DFT results

We ran ωB97M-V/SMD//B3LYP-D4 on the first transition state in the aqueous cleavage of the Hf-O bond of Hf(OH)3-OTi(OH)3 (a cluster model of doped or mixed HfO2) by HF with H3O⁺ (3 further explicit waters, etchant at 1 mol/L, its parts already together, a path on which the metal first binds the new group; at this point: Hf-F forms) and found that its Hf-O Wiberg bond order (bond to the leaving group) is 0.60.
We ran ωB97M-V/SMD//B3LYP-D4 on the third transition state of the wet etch of HfO<sub>2</sub> by aqueous F⁻, for cleavage of the Hf-O bond of the cluster Hf(OH)<sub>3</sub>-OHf(OH)<sub>3</sub> (2 further explicit waters, etchant at 1 mol/L, a path on which the metal first binds the new group; at this point: Hf-O breaks and H transfer) and found that its Hf-O Wiberg bond order (bond to the leaving group) is 0.07, its intrinsic atomic orbital charge on the central Hf is 1.76 e and its intrinsic atomic orbital charge on the leaving O is -0.88 e.